First-principles data

Q: What does DFT-PBEsol give for substitutional Ag on the Mg site (Ag(Mg)) (next to 9 In and 3 Mg) in hexagonal Mg4In3 in P6_3/m (substitution level 1/16)?
A: The DOS within ~0.4 eV of EF is 0.397 states/eV per atom.

Task: estimate the EV93 result for the (10-10) surface of Sc2S3 in R-3c (5.5 Å film).
Answer: conduction band minimum below the vacuum level 4.36 eV

Task: estimate the hybrid DFT (HSE06) result for monoclinic ScPd6Ga2 in C2/m (remark: doubtful: it includes the strain energy of another functional's geometry).
Answer: formation enthalpy -0.84 eV atom⁻¹

Q: What does DFT-PBEsol give for monoclinic W2Pt4Ni3 in C2/m?
A: The bulk elastic modulus is 294 GPa.

Task: estimate the DFT (r2SCAN) result for a neutral Pd vacancy (V(Pd)) (site 2 of 2) in tetragonal Pt5Pd3 in P4/mmm (32-atom supercell, Pt-rich conditions).
Answer: formation energy 0.99 eV

Task: estimate the vdW-DF-C09 result for P substituting for Se in AgZn2GaSe4 in I-42m (1 in 16) (remark: doubtful: it includes the strain energy of another functional's geometry).
Answer: ΔE_sub 1.55 eV

Task: estimate the PBEsol+SOC result for orthorhombic MgFeAlO4 in Imma.
Answer: highest spin magnetic moment among all atomic sites 3.914 Bohr magnetons and largest single-atom μ_orb (magnitude) 0.018 Bohr magnetons

Task: estimate the DFT-PBEsol result for a neutral Co-on-Pd antisite in CoPdNi2 in Cm (36-atom cell).
Answer: DOS within ~0.4 eV of EF 1.236 states/eV per atom, spin polarisation of the electronic states near the Fermi level -64.93 % and highest spin magnetic moment among all atomic sites 1.854 Bohr magnetons

Q: What does DFT (r2SCAN) give for monoclinic InAlBSb3(010) surface in Cm (8.3 Å thick film)?
A: The surface energy σ is 0.50 J/m^2.

Q: What does LAK give for a neutral Hf vacancy (V(Hf)) (site 1 of 2) in orthorhombic Hf3Ni4As4 in Fmm2 (33 atoms/cell)?
A: The total spin moment ms of the cell is 2.022 Bohr magnetons and the highest spin magnetic moment among all atomic sites is 0.559 Bohr magnetons.

Q: What does DFT (r2SCAN) give for substitutional Cl on the S site (Cl(S)) in cubic PdBiS in P2_13 (substitution level 1/8)?
A: The ΔE_sub is -0.18 eV.

Q: What does hybrid DFT (HSE06) give for tetragonal TaNb3Ru4(110) surface in P4/mmm (8.6 Å thick film)?
A: The vacuum work function is 4.70 eV.

Task: estimate the DFT-PBEsol result for the (0001) surface of La2Pd6B in P-3m1 (15.9 Å film).
Answer: vacuum work function 3.94 eV

Q: What does hybrid DFT (HSE06) give for orthorhombic LaNiGe2(001) surface in Pnma (5.2 Å thick film)?
A: The theoretical energy gap is 0.00 eV.

Q: What does HSE12s give for trigonal NaRhS2(11-20) surface in P-3m1 (9.0 Å thick film)?
A: The conduction band minimum below the vacuum level is 4.11 eV.

Task: estimate the DFT (r2SCAN) result for La2Pd4AuAl3 in P-4m2.
Answer: unit cell dimension a 4.287 Å and lattice parameter c 10.87 Å

Task: estimate the HSE12s+SOC result for monoclinic NbVS5 in P2_1/m.
Answer: theoretical energy gap 0.00 eV

Q: What does DFT-PBEsol give for cubic MoCr(311) surface in Fd-3m (3.6 Å thick film) (remark: doubtful)?
A: The surface energy σ is 3.32 J/m^2.

Q: What does DFT (r2SCAN) give for the (100) surface of BaCaCdAsBi in Cmc21 (9.1 Å film)?
A: The ionization potential (IP) is 3.76 eV.

Task: estimate the PBEsol+DMFT result for the (110) surface of Y2CoAl in P4/mmm (7.2 Å film).
Answer: highest long-lived on-site d-electron moment in the paramagnetic (PM) phase 1.173 Bohr magnetons, max. d-shell μ_inst 1.704 Bohr magnetons and quasiparticle mass renormalization 2.248

Task: estimate the DFT-PBEsol result for substitutional Lu on the La site (Lu(La)) (next to 10 Ge and 2 Pt) in orthorhombic La2PtGe3 in Pmm2 (substitution level 1/8).
Answer: DOS within ~0.4 eV of EF 0.454 states/eV per atom

Task: estimate the DFT-PBEsol result for a neutral Hf vacancy (site 3 of 3) in Hf3ZrC2N2 in P4mm (32-atom cell).
Answer: DOS within ~0.4 eV of EF 0.177 states/eV per atom

Task: estimate the BEEF-vdW result for Ge substituting for As in La2AsSe in Pmmn (1 in 8).
Answer: DOS within ~0.4 eV of EF 0.465 states/eV per atom

Q: What does DFT-PBEsol give for Sn substituting for In in Au5InGe in P4/mmm (1 in 4)?
A: The DOS within ~0.4 eV of EF is 0.325 states/eV per atom.

Q: What does DFT-PBEsol give for the (001) surface of LaFeAl4 in Pmma (6.9 Å film)?
A: The DOS within ~0.2 eV of EF is 0.804 states/eV per atom, the spin polarisation of the electronic states near the Fermi level is -11.76 % and the highest spin magnetic moment among all atomic sites is 1.123 Bohr magnetons.

Q: What does DFT (LDA) give for rhombohedral HgGaSbTe(11-20) surface in R3m (8.9 Å thick film)?
A: The conduction band minimum below the vacuum level is 4.36 eV.

Task: estimate the DFT-PBEsol result for tetragonal VMoFe2(110) surface in P4/mmm (3.9 Å thick film) (remark: doubtful).
Answer: mean nearest-neighbour distance 2.362 Å, slab thickness d between the centres of the outermost atoms 2.553 Å and shortest interatomic distance d_min 2.327 Å

Q: What does DFT-PBEsol give for a neutral O vacancy (V(O)) in rhombohedral TlCoB2O6 in R-3 (30 atoms/cell) (remark: doubtful: the moment doesn't fit the electron count, so bands are partly filled on this k-mesh)?
A: The total spin moment ms of the cell is 2.403 Bohr magnetons and the highest spin magnetic moment among all atomic sites is 2.233 Bohr magnetons.

Task: estimate the DFT-PBEsol result for a neutral N interstitial (N(i)) in cubic Ba6Sr2Pd in Fm-3m (36 atoms/cell) (remark: doubtful: the moment doesn't fit the electron count, so bands are partly filled on this k-mesh).
Answer: total spin moment ms of the cell 1.269 Bohr magnetons and highest spin magnetic moment among all atomic sites 0.027 Bohr magnetons

Task: estimate the PET-OMat-S (machine-learned potential) result for monoclinic Pb4Sn4S4Te3Se in Cm.
Answer: modulus of rigidity (Hill average) 14.72 GPa, VRH Young's modulus 37.83 GPa, highest Γ-point phonon frequency of the simulation cell 211.5 cm⁻¹, Poisson's ratio (Voigt–Reuss–Hill average) 0.285, longitudinal wave speed cL in a polycrystal 2.715 km/s and transverse acoustic velocity vT in polycrystalline form 1.489 km/s

Q: What does DFT (r2SCAN) give for tetragonal Ti6C2N(101) surface in P4_2/mnm (8.7 Å thick film)?
A: The DOS within ~0.2 eV of EF is 0.675 states/eV per atom.

Task: estimate the PET-OMAD-S (machine-learned potential) result for tetragonal Sc2ZrPd3 in P4/mmm (remark: without LO-TO splitting).
Answer: top zone-centre optical mode 239 cm⁻¹